According to r2SCAN, an O atom (bonded to 1 In and 2 Ga; 2.97 Å from the defect) at interstitial H (charge -1; as a hydroxyl; nearest metals Ga at 2.4 Å, Ga at 2.5 Å, Ga at 2.5 Å, Ga at 2.7 Å and Ga at 2.8 Å) in amorphous InGaO_x (In/Ga = 1/5) (remark: not checked against measurements; a learned potential made the glass; metals trap two of the electrons, and in HSE06 such forms are almost never as stable as charge +1; without the cell's charged background, about 0.2 eV higher per unit of positive charge; with the core hole its sign may differ) has an initial-state oxygen 1s core-electron binding energy minus its mean value in the film without defects of -0.24 eV and a ΔE$_B$(O 1s, initial state) with respect to the same site in the defect-free cell of -0.56 eV.
At the r2SCAN level, an O atom (bonded to 3 In and 1 Ga; 2.77 Å from the defect) at an O vacancy holding one H (charge -1; as H on metal; the missing O was bonded to 1 In and 2 Ga; nearest metals Ga at 1.8 Å, Ga at 2.0 Å, In at 2.4 Å, Ga at 2.8 Å and In at 3.1 Å) in amorphous InGaO_x (In/Ga = 2/1) (remark: not checked against measurements; a learned potential made the glass; it may ionize in a larger cell; metals trap two of the electrons, and in HSE06 such forms are almost never as stable as charge +1; without the cell's charged background, about 0.2 eV higher per unit of positive charge; with the core hole its sign may differ) shows an initial-state oxygen 1s core-electron binding energy minus its mean value in the film without defects of 0.39 eV and a ΔE$_B$(O 1s, initial state) with respect to the same site in the defect-free cell of 0.14 eV.
At the r2SCAN level, interstitial H (charge -1) in amorphous In-Ga-Zn oxide (In:Ga:Zn = 3:1:2) (remark: not checked against measurements; a learned potential made the glass; without the cell's charged background, about 0.2 eV higher per unit of positive charge; with the core hole its sign may differ; some sites aren't minima in HSE06; some sites include a lasting rearrangement of the glass; most sites probably have a lower form) shows an O 1s core-level shift ΔE$_B$ in the initial-state approximation, averaged over all O within 4 Å of the defect and referenced to those atoms without the defect (mean value for 28 sites) of -0.10 eV, a minimum over 28 defect sites of the mean initial-state O 1s core-level binding-energy shift of O atoms within 4 Å of the defect, relative to the same atoms without the defect of -0.26 eV and a maximum over 28 defect sites of the mean initial-state O 1s core-level binding-energy shift of O atoms within 4 Å of the defect, relative to the same atoms without the defect of 0.01 eV.
At the r2SCAN level, an O atom (bonded to 4 In; to 3 In without the defect; 3.03 Å from the defect) at interstitial H (charge -1; as H on metal; nearest metals In at 1.8 Å, In at 3.1 Å, In at 3.4 Å, In at 3.5 Å and In at 3.5 Å) in amorphous InGaZnO_x (In/Ga/Zn molar ratio 4/1/1) (remark: not checked against measurements; a learned potential made the glass; usually not the lowest form at this charge; without the cell's charged background, about 0.2 eV higher per unit of positive charge; with the core hole its sign may differ) shows an initial-state oxygen 1s core-electron binding energy minus its mean value in the film without defects of 0.05 eV and a ΔE$_B$(O 1s, initial state) with respect to the same site in the defect-free cell of -0.04 eV.
At the r2SCAN level, an O atom (bonded to 3 Ga; 3.60 Å from the defect) at interstitial H (charge +1; as a hydroxyl; nearest metals Ga at 2.5 Å, Ga at 2.6 Å, Ga at 2.6 Å, Ga at 2.7 Å and Ga at 3.3 Å) in amorphous Ga-Zn oxide (Ga:Zn = 5:1) (remark: not checked against measurements; a learned potential made the glass; includes a lasting rearrangement of the glass; without the cell's charged background, about 0.2 eV higher per unit of positive charge; with the core hole its sign may differ) shows an initial-state oxygen 1s core-electron binding energy minus its mean value in the film without defects of -0.07 eV and a ΔE$_B$(O 1s, initial state) with respect to the same site in the defect-free cell of 0.04 eV.
According to r2SCAN, an O atom (bonded to 3 Ga; 3.00 Å from the defect) at an O vacancy (charge 0; the missing O was bonded to 2 Ga and 1 Zn; nearest metals Ga at 1.4 Å, Ga at 1.6 Å, Zn at 2.4 Å, Ga at 3.1 Å and Ga at 3.3 Å) in amorphous GaZnO_x (Ga/Zn = 2/1) (remark: not checked against measurements; a learned potential made the glass; with the core hole its sign may differ) has an initial-state oxygen 1s core-electron binding energy minus its mean value in the film without defects of 0.34 eV and a ΔE$_B$(O 1s, initial state) with respect to the same site in the defect-free cell of -0.16 eV.
According to r2SCAN, an O atom (bonded to 1 Ga and 3 Zn; 3.11 Å from the defect) at an O vacancy holding one H (charge -1; as H on metal; the missing O was bonded to 4 Zn; nearest metals Zn at 1.8 Å, Zn at 1.8 Å, Zn at 2.0 Å, Zn at 2.2 Å and Ga at 3.1 Å) in amorphous GaZnO_x (Ga/Zn = 1/2) (remark: not checked against measurements; a learned potential made the glass; it may ionize in a larger cell; metals trap two of the electrons, and in HSE06 such forms are almost never as stable as charge +1; without the cell's charged background, about 0.2 eV higher per unit of positive charge; with the core hole its sign may differ) has an initial-state oxygen 1s core-electron binding energy minus its mean value in the film without defects of 0.02 eV and a ΔE$_B$(O 1s, initial state) with respect to the same site in the defect-free cell of -0.29 eV.
At the r2SCAN level, an O atom (bonded to 2 Ga and 2 Zn; 3.03 Å from the defect) at an O vacancy holding one H (charge +1; as H on metal; the missing O was bonded to 1 Ga and 2 Zn; nearest metals Zn at 1.6 Å, Zn at 1.9 Å, Ga at 2.8 Å, Ga at 3.2 Å and Ga at 3.4 Å) in amorphous GaZnO_x (Ga/Zn = 1/1) (remark: not checked against measurements; a learned potential made the glass; includes a lasting rearrangement of the glass; without the cell's charged background, about 0.2 eV higher per unit of positive charge; with the core hole its sign may differ) shows an initial-state oxygen 1s core-electron binding energy minus its mean value in the film without defects of 0.65 eV and a ΔE$_B$(O 1s, initial state) with respect to the same site in the defect-free cell of 0.02 eV.
At the r2SCAN level, an O atom (bonded to 3 In and 1 Ga; 2.44 Å from the defect) at an O vacancy holding two H (charge 0; as two H on metals; the missing O was bonded to 3 In and 1 Ga; nearest metals Ga at 2.1 Å, In at 2.2 Å, In at 2.2 Å, In at 2.3 Å and In at 3.6 Å) in amorphous InGaO_x (In/Ga = 3/1) (remark: not checked against measurements; a learned potential made the glass; with the core hole its sign may differ) shows an initial-state oxygen 1s core-electron binding energy minus its mean value in the film without defects of 0.47 eV and a ΔE$_B$(O 1s, initial state) with respect to the same site in the defect-free cell of -0.02 eV.
At the r2SCAN level, an O atom (bonded to 2 Ga and 1 Zn; 2.91 Å from the defect) at an O vacancy holding two H (charge +2; as one H on metal and a hydroxyl; the missing O was bonded to 1 Ga and 3 Zn; nearest metals Ga at 1.6 Å, Zn at 2.1 Å, Zn at 2.1 Å, Zn at 2.6 Å and In at 3.4 Å) in amorphous InGaZnO_x (In/Ga/Zn molar ratio 1/3/6) (remark: not checked against measurements; a learned potential made the glass; without the cell's charged background, about 0.2 eV higher per unit of positive charge; with the core hole its sign may differ) shows an initial-state oxygen 1s core-electron binding energy minus its mean value in the film without defects of 0.13 eV and a ΔE$_B$(O 1s, initial state) with respect to the same site in the defect-free cell of 0.28 eV.
At the r2SCAN level, an O atom (bonded to 1 In, 1 Ga and 1 Zn; 2.57 Å from the defect) at interstitial H (charge +1; as a hydroxyl; nearest metals Ga at 2.4 Å, Ga at 2.6 Å, In at 2.6 Å, Zn at 2.8 Å and In at 3.3 Å) in amorphous InGaZnO_x (In/Ga/Zn molar ratio 1/4/1) (remark: not checked against measurements; a learned potential made the glass; includes a lasting rearrangement of the glass; without the cell's charged background, about 0.2 eV higher per unit of positive charge; with the core hole its sign may differ) shows an initial-state oxygen 1s core-electron binding energy minus its mean value in the film without defects of -1.09 eV and a ΔE$_B$(O 1s, initial state) with respect to the same site in the defect-free cell of 0.01 eV.
According to r2SCAN, an O atom (bonded to 2 In and 2 Zn; 3.08 Å from the defect) at interstitial H (charge -1; as H on metal; nearest metals In at 1.9 Å, In at 2.0 Å, In at 3.0 Å, Zn at 3.5 Å and Zn at 3.6 Å) in amorphous InGaZnO_x (In/Ga/Zn molar ratio 2/1/3) (remark: not checked against measurements; a learned potential made the glass; usually not the lowest form at this charge; includes a lasting rearrangement of the glass; without the cell's charged background, about 0.2 eV higher per unit of positive charge; with the core hole its sign may differ) has an initial-state oxygen 1s core-electron binding energy minus its mean value in the film without defects of -0.13 eV and a ΔE$_B$(O 1s, initial state) with respect to the same site in the defect-free cell of -0.12 eV.
According to r2SCAN, an O atom (bonded to 2 In and 2 Zn; 2.76 Å from the defect) (the higher in shift of 2 such) at an O vacancy holding two H (charge 0; as two H on metals; the missing O was bonded to 2 In and 2 Zn; nearest metals In at 2.0 Å, Zn at 2.1 Å, Zn at 2.2 Å, In at 2.9 Å and Ga at 3.1 Å) in amorphous InGaZnO_x (In/Ga/Zn molar ratio 1/1/4) (remark: not checked against measurements; a learned potential made the glass; with the core hole its sign may differ) has an initial-state oxygen 1s core-electron binding energy minus its mean value in the film without defects of -0.04 eV and a ΔE$_B$(O 1s, initial state) with respect to the same site in the defect-free cell of -0.04 eV.
At the r2SCAN level, an O atom (bonded to 1 In and 2 Ga; 2.61 Å from the defect) at an O vacancy holding one H (charge -1; as H on metal; the missing O was bonded to 2 In and 2 Ga; nearest metals In at 1.8 Å, Ga at 2.0 Å, In at 2.1 Å, Ga at 2.5 Å and Ga at 3.7 Å) in amorphous InGaO_x (In/Ga = 1/2) (remark: not checked against measurements; a learned potential made the glass; metals trap two of the electrons, and in HSE06 such forms are almost never as stable as charge +1; without the cell's charged background, about 0.2 eV higher per unit of positive charge; with the core hole its sign may differ) shows an initial-state oxygen 1s core-electron binding energy minus its mean value in the film without defects of 0.39 eV and a ΔE$_B$(O 1s, initial state) with respect to the same site in the defect-free cell of 0.21 eV.
At the r2SCAN level, an O atom (bonded to 2 In and 2 Zn; 2.75 Å from the defect) at an O vacancy (charge 0; the missing O was bonded to 3 In and 2 Zn; nearest metals Zn at 1.6 Å, In at 1.9 Å, In at 2.4 Å, Zn at 2.4 Å and In at 2.7 Å) in amorphous InZnO_x (In/Zn = 1/2) (remark: not checked against measurements; a learned potential made the glass; includes a lasting rearrangement of the glass; with the core hole its sign may differ) shows an initial-state oxygen 1s core-electron binding energy minus its mean value in the film without defects of 0.05 eV and a ΔE$_B$(O 1s, initial state) with respect to the same site in the defect-free cell of 0.14 eV.
According to r2SCAN, an O atom (bonded to 1 Ga and 2 Zn; 2.65 Å from the defect) at an O vacancy holding one H (charge +1; as H on metal; the missing O was bonded to 1 Ga and 3 Zn; nearest metals Zn at 1.7 Å, Zn at 2.1 Å, Zn at 2.2 Å, Ga at 3.0 Å and Zn at 3.4 Å) in amorphous GaZnO_x (Ga/Zn = 1/5) (remark: not checked against measurements; a learned potential made the glass; without the cell's charged background, about 0.2 eV higher per unit of positive charge; with the core hole its sign may differ) has an initial-state oxygen 1s core-electron binding energy minus its mean value in the film without defects of -0.09 eV and a ΔE$_B$(O 1s, initial state) with respect to the same site in the defect-free cell of 0.30 eV.